Task: estimate the r2SCAN result for tetragonal diindium pentatelluride (space group I4/m).
Answer: E_form -0.33 eV atom⁻¹
Experiment gives In2Te5 (phase not stated) a formation enthalpy of -175.3 kJ/mol, or -0.2596 eV/atom (298.15 K).

Q: What does r²SCAN+D3(BJ) give for rhombohedral BiP3S2Te4 (space group R3m)?
A: The E_form is 0.08 eV atom⁻¹.

Q: What does HSE06+D3(BJ) give for triclinic PN2Br5 (space group P1)?
A: The E_form is -0.39 eV atom⁻¹.

Q: What does r2SCAN give for hexagonal TiVGe (space group P-62m)?
A: The E_form is -0.56 eV atom⁻¹.

Task: estimate the LDA result for orthorhombic Y2Ag4Ga3Si (space group Amm2) (remark: doubtful: it includes the strain energy of another functional's geometry).
Answer: E_form -0.44 eV atom⁻¹

Task: estimate the MACE-MPA-0 (machine-learned potential) result for cubic SrLaAgSn (space group F-43m).
Answer: E_form -0.54 eV atom⁻¹

Q: What does PET-OMAD-S (machine-learned potential) give for Sn3Si5Ge8 (space group R3m)?
A: The E_form is 0.07 eV atom⁻¹.

Q: What does AM05 give for tetragonal Ir3CuAl4 (space group P4/mmm) (remark: doubtful: it includes the strain energy of another functional's geometry)?
A: The E_form is -0.73 eV atom⁻¹.

Task: estimate the r²SCAN+SOC result for rhombohedral Ga7NP6 (space group R3m) (remark: doubtful: it includes the strain energy of another functional's geometry).
Answer: E_form -0.42 eV atom⁻¹

Q: What does MS1 give for rhombohedral Y2ZnPd3 (space group R-3m)?
A: The E_form is -0.84 eV atom⁻¹.

Task: estimate the vdW-DF-C09 result for TiTa2SiC4 (space group P3m1) (remark: doubtful: it includes the strain energy of another functional's geometry).
Answer: E_form -0.08 eV atom⁻¹

Task: estimate the PBEsol result for K2InH5 (space group P4/mmm).
Answer: E_form -0.07 eV atom⁻¹

Q: What does SCAN give for cubic Sc6Ga2N (space group Fm-3m) (remark: doubtful: it includes the strain energy of another functional's geometry)?
A: The E_form is -0.85 eV atom⁻¹.

Task: estimate the HSE06 result for rhombohedral KLiF2 (space group R-3m) (remark: doubtful: it includes the strain energy of another functional's geometry).
Answer: E_form -2.76 eV atom⁻¹

Q: What does LAK give for monoclinic Na2GeSeTe (space group P21/m) (remark: doubtful: it includes the strain energy of another functional's geometry)?
A: The E_form is -0.71 eV atom⁻¹.

Q: What does SevenNet-0 (machine-learned potential) give for Mg2Pb5Se2Te5 (space group R3m)?
A: The E_form is -0.55 eV atom⁻¹.